Calculated properties

Within r2SCAN+rVV10, CsPtCuC4 (space group Cmme) is found to have a net magnetic moment μ of 0.0 μB/atom.
KSr5Mn6O18 (space group Cmcm) was studied in r2SCAN (remark: the magnetic order is undecided), where its net magnetic moment μ equals 0.0 μB/atom.
AcSnGe (space group Cmcm, #63) was studied in r2SCAN, where its net magnetic moment μ equals 0.0 μB/atom.
MoFe6Sb4 (space group I4mm, #107) was studied in r2SCAN, where its net magnetic moment μ equals 1.5 μB/atom.